crystal, case, method, remark, "log10 of the equilibrium fractional coverage by the intact molecule at 250 °C, ignoring reactions"
a-SiO2 (4.1 OH/nm²), "tricarbonyl(cycloheptatriene)molybdenum adsorbed on a full inhibitor layer of butylphosphonic acid (bound by BuPO3H2 + OH* → PC4H10O3* + H2O; 3.4 per nm²), 1.45 nm² supercell, gas pressure 10 Pa", transition-state theory on HSE06-D3(BJ)//r2SCAN+rVV10, not checked against measurements; one patch of a glass that a learned potential made; the slab has a lower form; with estimated vibrations, -8.4